Calculated properties

| Compound | Symmetry | System | Theory | Remark | Result |
|---|---|---|---|---|---|
| Sr2Ag3In | Cm | at 1 GPa | rev-vdW-DF2 | - | near-Fermi-level density of states (DOS, window half-width ≈ 0.2 eV) 0.588 states/eV per atom |
| NaGaAs | C2/m | - | rSCAN | - | atomic volume 23 A^3/atom |
| CaY2P | R-3m | - | TPSS | - | atomic volume 32 A^3/atom |
| rosiaite-type calcium metaantimonate | - | - | GGA-PBEsol | - | CBM effective mass 0.39 m₀ |
| La2PtCu | Amm2 | - | MACE-MPA-0 (machine-learned potential) | - | atomic volume 25 A^3/atom |
| ScZrSi2P2 | P4mm | - | HSE | - | atomic volume 17 A^3/atom |
| In4AuSbAs4 | Imm2 | - | DFT-LDA | doubtful: it includes the strain energy of another functional's geometry | enthalpy of formation -0.1 eV atom⁻¹ |
| VNO5 | P4/nmm | - | rVV10 | - | enthalpy of formation -1.0 eV atom⁻¹ |